Calculated properties

With LDA on r²SCAN+rVV10 geometries, we obtain for a free-standing β-Ga2O3 (100) slab (C2/m phase) with 6 cation layers (indexed on a 12.2 × 3.0 × 5.8 Å cell, 2×1 cell, with 2 H2O taken up on each face per 35 Å² cell) (remark: not checked against measurements) an energy relative to the bulk β (C2/m) phase and free H2O at 0 K of -27.9 meV per cation.